At the r²SCAN+SOC level, intermetallic Au₃CuIn in Pmmn shows an E_form of -0.10 eV per atom.
According to HSE06 hybrid DFT, a Nb dopant on a Ge site (Nb_Ge) in Mg₂GeO₄ in Imma (1 in 4) has a calculated width of the largest electronic gap close to E_F of 2.798 eV, a calculated occupied-unoccupied gap of 1.518 eV, a net spin magnetization integrated over the cell of 0.999 μB and a largest local magnetic moment (spin contribution) of 0.762 μB. Measurements on Mg2GeO4 (spinel, Fd-3m) find an optical gap of 5.1 eV (film, spectroscopic ellipsometry).
At the EAM (force field) level, intermetallic Co₂Ag₃Cu in P3m1 shows a C44 of 34.79 GPa, a Poisson's ratio (Hill) of 0.357, a polycrystalline longitudinal sound velocity of 4.378 km s⁻¹, a speed of sound (shear waves, polycrystal) of 2.065 km s⁻¹ and a Debye temperature from elastic wave velocities of 284.0 K.
At the r2SCAN meta-GGA level, a Na dopant on an Au site (Na_Au) in A15 AuV₃ in Pm-3n (1 in 8) shows a ΔE_sub of 4.53 eV.